Computed values

Task: estimate the PBEsol on rescaled r2SCAN geometries result for a free-standing (100) slab, 1.29 nm thick, of NiAl (No. 221) (9 atomic layers, both faces Al-terminated, with 6.1 O atoms/nm² adsorbed in an ordered layer on the top face) (remark: not checked against measurements).
Answer: adsorption energy per O atom (against ½ O2, negative if bound, without zero-point energy) -3.81 eV